Zr5InPb3 in P63/mcm, #193; r²SCAN, with independent particles; film's extinction coefficient k at 365 nm: 2.46; film's refractive index n at 365 nm: 2.89
V3Mn2Ru in P4/mmm, #123; r²SCAN, with independent particles; film's extinction coefficient k at 365 nm: 3.32; film's refractive index n at 365 nm: 3.64
Y3SiO in Pnma, #62; r²SCAN, with independent particles; film's extinction coefficient k at 365 nm: 1.88; film's refractive index n at 365 nm: 2.23
Gd2Cu2Sn in Cmmm, #65; r²SCAN, with independent particles; film's extinction coefficient k at 365 nm: 2.39; film's refractive index n at 365 nm: 2.31